Computed values

the reaction SiH2Cl2* → SiHCl2* + H* on Si-terminated CoSi2(111) precovered with 2.7 Me-amd per nm², 1.49 nm² cell, Me-amd: N,N'-dimethylacetamidinate; r²SCAN+rVV10//rev-vdW-DF2 (remark: the same calculation in rev-vdW-DF2 missed its lab check on clean surfaces' barriers; the layer has a lower arrangement that the search missed); activation barrier from the adsorbed reactant 0.20 eV
reaction Al(acac)I* → Al(acac)* + I* on Al/Cu-terminated θ-CuAl2(101), acac: acetylacetonate; RPBE//rev-vdW-DF2 (remark: the top lies below the separated reactants or products); activation barrier from the adsorbed reactant -0.31 eV
reaction Ir(hfac)(CO)2* → Ir(hfac)(CO)* + CO* on Ir(111) precovered with 1.2 hfac per nm², 1.61 nm² cell, hfac: hexafluoroacetylacetonate; RPBE//rev-vdW-DF2; activation barrier from the adsorbed reactant 1.30 eV; energy of the transition state relative to the gas-phase reactant 0.82 eV; energy of the transition state less that on the clean surface, both relative to the gas 0.66 eV
reaction Ni(CH2CHCH2)(Cp)* → Ni(CH2CHCH2)* + (Cp)* on Al-terminated Ni2Al3(10-11); RPBE//rev-vdW-DF2 (remark: DFT didn't follow the whole path); activation barrier from the adsorbed reactant 1.00 eV; energy of the transition state relative to the gas-phase reactant 0.63 eV
the reaction Al(Me-amd)* → Al* + Me-amd* on Cu(111), Me-amd: N,N'-dimethylacetamidinate; optB88-vdW//rev-vdW-DF2 (remark: the same calculation in rev-vdW-DF2 missed its lab check; DFT didn't follow the whole path); activation barrier from the adsorbed reactant 1.52 eV
reaction cyclo[CCCHCHCH]* → CCHCHCHC* on Mo(110) precovered with 10.7 O per nm², surface cell area 1.12 nm²; optB88-vdW//rev-vdW-DF2 (remark: the same calculation in rev-vdW-DF2 missed its lab check on clean surfaces' barriers; the layer has a lower arrangement that the search missed); activation barrier from the adsorbed reactant 0.72 eV; energy of the transition state less that on the clean surface, both relative to the gas 0.81 eV
reaction HI* → H* + I* on Ru(0001) precovered with 1.3 hfac per nm², 1.59 nm² cell, hfac: hexafluoroacetylacetonate; r²SCAN+rVV10//rev-vdW-DF2 (remark: the same calculation in rev-vdW-DF2 missed its lab check on clean surfaces' barriers; the saddle is mainly another motion than the bond's breaking); activation barrier from the adsorbed reactant 0.07 eV; reverse activation barrier from the separately adsorbed products 2.47 eV
reaction HfH(cyclo[CCHCHCHCH])Cl* → HfH(cyclo[CCHCHCHCH])* + Cl* on Hf/N-terminated HfN(100); rev-vdW-DF2 (remark: this method missed its lab check); activation barrier from the adsorbed reactant 1.07 eV
reaction Ni(CH2CHCH2)(Cp)* → Ni(Cp)* + CH2CHCH2* on Ni-terminated δ-Ni2Si(100) (axes b < a < c) precovered with 4.8 I per nm², surface cell area 1.05 nm²; r²SCAN+rVV10//rev-vdW-DF2 (remark: the same calculation in rev-vdW-DF2 missed its lab check on clean surfaces' barriers; a lower path may have been missed; DFT didn't follow the whole path); activation barrier from the adsorbed reactant 0.98 eV; energy of the transition state relative to the gas-phase reactant 0.00 eV
cleavage of Si3H8* into SiH3SiHSiH3* + H* on a tetragonal WSi2(112) slab terminated by Si and pre-covered by 9.6 CO per nm², surface cell area 1.24 nm²; optB88-vdW//rev-vdW-DF2 (remark: the same calculation in rev-vdW-DF2 missed its lab check on clean surfaces' barriers; the surface itself rearranges; the layer rearranges into a lower form than its reference; the layer has a lower arrangement that the search missed; counts from the reactant's rearranged layer; the top may be too high, as its layer is in a higher form than the reactant's; the search may have missed a lower arrangement of the layer; may include a further rebuilding of the surface; the layer is metastable; the top lies below the separated reactants or products); activation barrier from the adsorbed reactant 1.43 eV
reaction SiCl4* → SiCl3* + Cl* on Si-terminated IrSi(011) (axes b < a < c) precovered with 7.6 Cl per nm², surface cell area 1.57 nm²; optB88-vdW//rev-vdW-DF2 (remark: the same calculation in rev-vdW-DF2 missed its lab check on clean surfaces' barriers; the barrier may be too high, as the path starts above the reactants' lowest state; the layer rearranges into a higher form than its reference, and a lower one may exist); activation barrier from the adsorbed reactant 2.59 eV; energy of the transition state relative to the gas-phase reactant 2.11 eV; energy of the transition state less that on the clean surface, both relative to the gas 1.78 eV
Rh–hfac bond cleavage on Rh(100) (Rh(hfac)(CO)2* → Rh(CO)2* + hfac*), hfac: hexafluoroacetylacetonate; r²SCAN+rVV10//rev-vdW-DF2 (remark: the same calculation in rev-vdW-DF2 missed its lab check; the saddle has no imaginary mode on a rigid slab; the barrier may be too low, as DFT didn't follow the whole path); activation barrier from the adsorbed reactant 0.93 eV; energy of the transition state relative to the gas-phase reactant -4.27 eV
step SiH3N(CH3)2* → SiH2N(CH3)2* + H* on F-precovered CsCl-type RuSi(110) (Ru/Si termination, 12.3 F nm⁻²), surface cell area 0.97 nm²; optB88-vdW//rev-vdW-DF2 (remark: the same calculation in rev-vdW-DF2 missed its lab check on clean surfaces' barriers; the surface itself rearranges; the layer rearranges into a lower form than its reference; an adsorbed state may be short-lived; it may split as it lands; the layer has a lower arrangement that the search missed; counts from the reactant's rearranged layer; may include a further rebuilding of the surface); activation barrier from the adsorbed reactant 0.49 eV
dissociation of adsorbed AlH(CH3)2F into adsorbed Al(CH3)2F and H on the Al/Ru-terminated RuAl(110) surface; r²SCAN+rVV10//rev-vdW-DF2 (remark: the same calculation in rev-vdW-DF2 missed its lab check; the saddle has no imaginary mode on a rigid slab; the saddle is mainly another motion than the bond's breaking; the slab's lower magnetic state isn't used); activation barrier from the adsorbed reactant 0.01 eV
reaction CoCp2* → Co(Cp)* + (Cp)* on Co/Si-terminated CoSi(100) precovered with 14.1 Si per nm², surface cell area 1.56 nm²; rev-vdW-DF2 (remark: this method missed its lab check on clean surfaces' barriers; DFT didn't follow the whole path); activation barrier from the adsorbed reactant 1.36 eV; energy of the transition state relative to the gas-phase reactant 0.13 eV
the reaction AlH3(N(CH3)3)* → AlH2(N(CH3)3)* + H* on Al-terminated Al3Ta(110) precovered with 7.2 CH3 per nm², 1.4 nm² cell; optB88-vdW//rev-vdW-DF2 (remark: the same calculation in rev-vdW-DF2 missed its lab check on clean surfaces' barriers; an adsorbed state may be short-lived; the layer has a lower arrangement that the search missed; only an estimate, as no saddle converged); activation barrier from the adsorbed reactant 0.13 eV
reaction TaCp2(NH)* → TaCp2* + NH* on N-terminated ε-TaN(10-11); rev-vdW-DF2 (remark: this method missed its lab check); activation barrier from the adsorbed reactant 0.86 eV
reaction SiH3CH3* → CH3* + SiH3* on Si-terminated TaSi2(10-12) precovered with 7.9 CH3 per nm², surface cell area 1.53 nm²; rev-vdW-DF2 (remark: this method missed its lab check on clean surfaces' barriers; the surface itself rearranges; the layer rearranges into a lower form than its reference; an adsorbed state may be short-lived; the layer has a lower arrangement that the search missed; the barrier may be too high, as the path starts above the reactants' lowest state; counts from the reactant's rearranged layer; the top may be too high, as its layer is in a higher form than the reactant's; further bonds break past the saddle); activation barrier from the adsorbed reactant 2.16 eV
reaction Cu(P(CH3)3)(Cp)* → Cu(Cp)* + P(CH3)3* on Al/Cu-terminated η2-CuAl(001) (axes b < c < a); rev-vdW-DF2 (remark: this method missed its lab check); activation barrier from the adsorbed reactant 0.11 eV; energy of the transition state relative to the gas-phase reactant -1.81 eV
reaction Rh(CH2CHCH2)(CO)2* → Rh(CH2CCH2)(CO)2* + H* on Si-terminated MnP-type RhSi(011) (axes b < a < c) precovered with 3.8 CH2CHCH2 per nm², surface cell area 1.58 nm²; r²SCAN+rVV10//rev-vdW-DF2 (remark: the same calculation in rev-vdW-DF2 missed its lab check on clean surfaces' barriers; the layer has a lower arrangement that the search missed; the surface itself rearranges; the barrier may be too low, as DFT didn't follow the whole path); activation barrier from the adsorbed reactant 1.63 eV; energy of the transition state less that on the clean surface, both relative to the gas 0.68 eV
the reaction SiH3Cl* → SiH3* + Cl* on Si-terminated NiSi2(111) precovered with 7.8 CO per nm², 1.15 nm² cell; optB88-vdW//rev-vdW-DF2 (remark: the same calculation in rev-vdW-DF2 missed its lab check on clean surfaces' barriers; the surface itself rearranges; the layer rearranges into a lower form than its reference; an adsorbed state may be short-lived; the layer has a lower arrangement that the search missed; counts from the reactant's rearranged layer; the top may be too high, as its layer is in a higher form than the reactant's; the layer is metastable); activation barrier from the adsorbed reactant 1.30 eV
elementary step C2H6* → C2H5* + H* on the Si-terminated (210) surface of HfSi (cell with b < c < a); rev-vdW-DF2 (remark: this method missed its lab check); activation barrier from the adsorbed reactant 1.08 eV; energy of the transition state relative to the gas-phase reactant 0.66 eV
the reaction Si2Cl6* → SiCl2SiCl3* + Cl* on Si-terminated Mo3Si(110) precovered with 8.9 Si per nm², 1.35 nm² cell; rev-vdW-DF2 (remark: this method missed its lab check on clean surfaces' barriers; the saddle is mainly another motion than the bond's breaking); activation barrier from the adsorbed reactant 0.51 eV; energy of the transition state relative to the gas-phase reactant -0.10 eV
reaction SiH3Cl* → SiH3* + Cl* on Si-terminated PtSi(011) (axes b < a < c) precovered with 3.8 CH2CHCH2 per nm², surface cell area 1.58 nm²; rev-vdW-DF2 (remark: this method missed its lab check on clean surfaces' barriers; the barrier may be too high, as the path starts above the reactants' lowest state); activation barrier from the adsorbed reactant 1.06 eV; reverse activation barrier from the separately adsorbed products 1.77 eV; energy of the transition state relative to the gas-phase reactant 0.70 eV; energy of the transition state less that on the clean surface, both relative to the gas 0.59 eV